Q: What does HSE06 ΔSCF give for a Si atom (bonded to 4 O at 1.62 to 1.64 Å; 5.4 Å from the defect's centre; 4.0 Å into the amorphous SiO2 from the interface) at interstitial H (charge +1; 4.7 Å into the amorphous SiO2 from the interface) in a stack of SiO2 on Si(001) under 1.5% biaxial tension (remark: atoms' shifts narrowly missed their lab check; one small model of the interface; the frozen core made Si's shifts 12% too large in test molecules; includes this model's interface dipole)?
A: The silicon 2p core-electron binding energy relative to its average inside the Si with the defect absent is 5.03 eV.